[DFT-HSE06] cesium copper antimonide Cs2CuSb (Cmcm, orthorhombic): magnetic moment = 0.00 μB/atom
[r2SCAN+D4] Te2Cl (Cmcm): magnetic moment = 0.00 μB/atom